DFT results

C<sub>8</sub>H<sub>12</sub>ClN<sub>3</sub>O<sub>3</sub>S [P2<sub>1</sub>, monoclinic] | r2SCAN+rVV10 | splitting of the top two valence bands 0.00 eV
Tl<sub>2</sub>ZnSnCl<sub>6</sub> [P1, triclinic] | r2SCAN+rVV10 | E above hull 31 meV/atom | atomization energy per atom 3.05 eV atom⁻¹ | ρ<sub>calc</sub> 4.69 g/cm3 | DFT+SOC formation energy -1.233 eV atom⁻¹